- bare a-InGaZnO4, surface Zn atom (bonded to 3 O, and to Cl of the adsorbate; 1.5 Å below the adsorbate-free surface's top heavy atom) beside intact adsorbed Cl2, coverage 0.86 per nm²: HSE06 ΔSCF on r2SCAN+rVV10 geometries (remark: its lab check passed, but had no case like this; one small patch, and a learned potential made the glass; partly dissociated, with a bond stretched by over 18%; at best metastable, as a reacted form is lower) Zn 2p3/2 chemical shift referenced to the substrate's own Zn 2p3/2 line 0.35 eV
- fluorinated wurtzite ZnO(10-10), with 11.9 F per nm², surface Zn atom (bonded to 2 O and 2 F, and to Cl of the adsorbate; 2.7 Å below the adsorbate-free surface's top heavy atom) beside reacted MoO2Cl2 (split into ClMoO2 (on F, O and Zn) and Cl (on Zn)), coverage 0.75 per nm²: r2SCAN ΔSCF on r2SCAN+rVV10 geometries (remark: its lab check passed, but had no case like this; the surface is metastable, as it has a lower form; other products may be lower) Zn 2p3/2 chemical shift referenced to the substrate's own Zn 2p3/2 line 0.77 eV, ΔBE_initial(Zn 2p3/2) vs. substrate peak 0.45 eV, screening component of the substrate-referenced zinc 2p3/2 binding-energy shift 0.32 eV